First-principles data

1. NiSn2 [Pnma], (100) surface, 10.1 Å film: HSE06 vacuum work function 4.33 eV
2. SrZrPt2 (110) surface [P4/mmm], 4.8 Å thick film: rMS-RPBEl vacuum work function 2.69 eV
3. LaAlGe2 [Cmcm], (001) surface, 9.4 Å film: r2SCAN vacuum work function 3.61 eV
4. half-Heusler TaIrGe (110) surface, 8.4 Å thick film: PBEsol vacuum work function 4.53 eV
5. YNi2CuGa4 (11-20) surface [R-3m], 10.1 Å thick film: HSEsol vacuum work function 4.34 eV
6. Pd2AuCu2, (001) film, ~9 Å thick ({110} of the parent tetragonal lattice), outermost Pd replaced by Ni: HSEsol (remark: doubtful) vacuum work function 4.40 eV
7. LaYZn2In2 (11-20) surface [P-3m1], 7.0 Å thick film: r2SCAN+rVV10+SOC vacuum work function 3.89 eV
8. Ti2CSb [P63/mmc], (10-10) surface, 13.9 Å film: PBEsol vacuum work function 3.36 eV
9. BaIrIn2 (001) surface [Cmcm], 8.1 Å thick film: HSE06 vacuum work function 3.38 eV
10. LaPtRhGe2 (100) surface [P4/nmm], 6.4 Å thick film: BEEF-vdW vacuum work function 4.14 eV
11. SnGe3 (11-20) surface [R-3], 5.2 Å thick film: r2SCAN vacuum work function 4.69 eV
12. Ca2N2S (010) surface [C2/c], 5.8 Å thick film: TM vacuum work function 3.02 eV
13. IrPt8 (110) surface [I4/mmm], 17.6 Å thick film: OFR2 vacuum work function 5.60 eV
14. TaPt (110) surface [P4/nmm], 11.8 Å thick film: PBEsol vacuum work function 4.82 eV
15. AgAs2 (001) surface [P21/c], 7.7 Å thick film: r2SCAN+D3(BJ) vacuum work function 5.01 eV
16. Pt3Au (110) surface [Pmmm], 9.1 Å thick film: r2SCAN+SOC vacuum work function 5.62 eV